Task: estimate the MACE-MPA-0 (machine-learned potential) result for tetragonal HfTa₂Si₂ (P4/mbm).
Answer: lowest optical-branch frequency at the BZ center (negative for an imaginary mode) 86.19 1/cm

Task: estimate the PET-MAD-S 1.6+D3(BJ) (machine-learned potential) result for orthorhombic C₅H₃Br₂N (Fmm2).
Answer: lowest optical-branch frequency at the BZ center (negative for an imaginary mode) 26.61 1/cm

Q: What does HSE06 give for rhombohedral EuCu₂Al (R-3m)?
A: The lowest optical-branch frequency at the BZ center (negative for an imaginary mode) is 64.95 1/cm.

Task: estimate the r²SCAN+D3(BJ) result for CdBiI (P21/m).
Answer: lowest optical-branch frequency at the BZ center (negative for an imaginary mode) 27.98 1/cm

Q: What does rVV10 give for rhombohedral C₃H₁₂GaN (R3m) (remark: doubtful: two programs disagree under rVV10)?
A: The lowest optical-branch frequency at the BZ center (negative for an imaginary mode) is -71.41 1/cm.

Q: What does PBEsol give for tetragonal YCo₂P₂ (I4/mmm)?
A: The lowest optical-branch frequency at the BZ center (negative for an imaginary mode) is 176.3 1/cm.

Q: What does PBEsol give for tetragonal RuCo₂NiAl₄ (P4/mmm)?
A: The lowest optical-branch frequency at the BZ center (negative for an imaginary mode) is 159.9 1/cm.

Task: estimate the PET-OMat-S (machine-learned potential) result for Cu8Co (I4/mmm).
Answer: lowest optical-branch frequency at the BZ center (negative for an imaginary mode) -56.90 1/cm